Task: estimate the DFT-PBE result for Ga6As4BiSb in Pmn2_1, no. 31 (superlattice period 2 + 2).
Answer: average distance between Sb and its 4 nearest neighbours 2.649 Å

Task: estimate the DFT-PBEsol result for In4P2SbAs in Pmm2, no. 25 (superlattice period 2 + 2).
Answer: average distance between Sb and its 4 nearest neighbours 2.768 Å

Task: estimate the DFT-PBEsol result for Al3PSbAs in Pmm2, no. 25 (superlattice period 1 + 1).
Answer: average distance between Sb and its 4 nearest neighbours 2.615 Å

Q: What does DFT-r2SCAN give for AlGa3P2Sb2 in Cm, no. 8?
A: The average distance between Sb and its 4 nearest neighbours is 2.604 Å.